## interstitial oxygen near the interfaces of SiO$_{2}$ with the two polar faces of 4H-SiC (model 3), 1.0 Å into the amorphous SiO$_{2}$ from interface 1, the Si face, (0001), of 4H-SiC against SiO$_{2}$, bonded to 2 Si at charge 0, bonded to 2 Si at charge -2
TASK results
remark: one site in one model; a metastable level in HSE06; its rebonding leaves an atom further out short of a bond; the defect moves or rebonds away from this site; the same calculation in HSE06 missed its lab check
defect level (-1/-2) above E$_{V}$ of 4H-SiC: 2.72 eV